compound, space group, system, theory, remark, result
tetragonal SSeZn2, "P-4m2, No. 115", "neutral point defect v(Zn), Zn-rich", r²SCAN, -, E_form 4.04 eV
orthorhombic Bi3GaS6, "Cmc21, No. 36", "point defect Bi(i), in the growth that favours it most", r²SCAN+rVV10 with HSE06 band edges, -, E_form (E_F at midgap) 0.92 eV
AlTaO4, C2/m, Co on Ta's site, r²SCAN with HSE06 band edges, -, "zero-phonon line energy E_ZPL for capture of a hole by the defect with charge -2 2.93 eV; d_FC (hole capture, initial charge state -2) 0.77 eV; average phonon energy for hole capture in charge state -2 76 meV; lower limit on the Huang–Rhys factor for hole capture by a center of charge -2 10.1; classical barrier for nonradiative hole capture in charge state -2 1.52 eV; emission peak energy for radiative hole capture in charge state -2 2.16 eV"
2H-WSe2, P63/mmc, "Zn on W's site, in the growth that favours it most", r²SCAN+rVV10 with HSE06 band edges, further charges may be stable, E_form at the VBM (q = +2) 4.25 eV; E_form at the VBM (q = +1) 3.88 eV; E_form at the VBM (q = 0) 3.92 eV; E_form at the VBM (q = -1) 4.29 eV; E_form at the VBM (q = -2) 5.39 eV
rhombohedral Cd4Te5Zn, "R3m, No. 160", point defect Te(i), r²SCAN+rVV10 with HSE06 band edges, -, zero-phonon energy for electron capture at a centre of charge +1 1.11 eV; Franck–Condon relaxation energy on electron trapping by the +1 charge state 0.15 eV; luminescence band maximum for radiative capture of an electron by the defect with charge +1 0.96 eV; PL band width W(300 K) for electron capture by the +1 state 0.22 eV
monoclinic B2O6TiZn, "P21/c, No. 14", point defect Co(Zn), r²SCAN with HSE06 band edges, "further charges may be stable; Its formation energy is below zero at every Fermi level, so either the crystal takes up this defect in bulk, or a competing phase that would limit it isn't listed", zero-phonon energy for electron capture at a centre of charge +1 2.67 eV; Franck–Condon relaxation energy on electron trapping by the +1 charge state 0.80 eV; mean energy of the phonons coupled to electron capture by a center of charge +1 86 meV; lower bound to the Huang-Rhys S factor for electron capture at a centre in charge state +1 9.3; classical electron capture barrier for charge state +1 1.09 eV; luminescence band maximum for radiative capture of an electron by the defect with charge +1 1.87 eV
monoclinic AsFO4Zr, "C2/m, No. 12", "(110)-oriented surface, terminated by F over O, from the bulk band edges", HSE06, -, E_vac − E_CBM 3.76 eV
tetragonal AgCu2PS4, "I-42m, No. 121", "point defect F(S), in the growth that favours it most", r²SCAN with HSE06 band edges, -, E_form (E_F at midgap) 1.30 eV
alpha-NaFeO2, R-3m, "(10-17) surface, ending in half a plane of Na over O, from the bulk band edges", HSE06, -, E_vac − E_CBM 1.86 eV
triclinic In2S3Si, "P-1, No. 2", "(010)-oriented surface, terminated by In over InS2, from the bulk band edges", HSE06, -, valence band maximum below the vacuum level 4.82 eV
triclinic Er2O13Te5, "P-1, No. 2", -, r²SCAN+rVV10, -, layer height h from lowest to highest nucleus 10.73 Å; interlayer distance in the bulk crystal 10.42 Å; minimum interatomic separation between neighbouring layers 2.70 Å
triclinic Al2Fe3Si3, "P-1, No. 2", "neutral point defect v(Fe), site 2i at 0.36 0.03 0.23, Fe-rich", r²SCAN, -, unrelaxed formation energy E_f 2.23 eV; total moment difference (final − initial) 0.0 Bohr magnetons
rhombohedral AlGa3O6, "R-3, No. 148", "(01-12)-oriented surface, terminated by 2 O over 2 Ga", r²SCAN, -, calculated E_gap at the surface 2.99 eV
orthorhombic CuKS, "Pnma, No. 62", point defect v(Cu), r²SCAN+rVV10 with HSE06 band edges, -, number of unpaired spins in charge state +1 0.00; number of unpaired spins in charge state 0 1; number of unpaired spins in charge state -1 0.00
CsBiF6, R-3, interstitial F, r²SCAN with HSE06 band edges, -, "zero-phonon line energy E_ZPL for capture of a hole by the defect with charge -1 3.23 eV; d_FC (hole capture, initial charge state -1) 1.10 eV; average phonon energy for hole capture in charge state -1 22 meV; lower limit on the Huang–Rhys factor for hole capture by a center of charge -1 50.1; classical barrier for nonradiative hole capture in charge state -1 1.03 eV; emission peak energy for radiative hole capture in charge state -1 2.13 eV"
rhombohedral NiPtTe2, "R3m, No. 160", -, r²SCAN+rVV10, -, E_exf per unit area 39.3 meV Å⁻²; energy of exfoliation 128 meV atom⁻¹; monolayer density of states at the Fermi level 0.56 per eV per atom; vacuum potential jump across the isolated layer 0.12 eV; layer height h from lowest to highest nucleus 3.84 Å